Calculations on the (001) surface of HfCu6Zn2Ga4 (Immm) with r²SCAN yield a r2SCAN-calculated energy of nondissociative adsorption of NH<sub>3</sub> of -1.34 eV. Calculations on the HfTi<sub>3</sub>C<sub>3</sub>N(101) surface (P2<sub>1</sub>/m) with r²SCAN yield a r2SCAN-calculated energy of nondissociative adsorption of NH<sub>3</sub> of -0.97 eV.